Calculated properties

elemental silicon, B_{Si}-V_{Si}, charge 0, spin 1/2, about Cs symmetry, nucleus: Si with 4 Si at 2.36 Å, 5.9 Å from the atom with the most spin, mean of 2 alike / DFT-HSE06 (remark: the isotropic part lacks core polarization) / ²⁹Si a_iso: -11.9 MHz / axial spin-dipolar term b of the ²⁹Si A-tensor (A∥ = a_iso + 2b): -2.03 MHz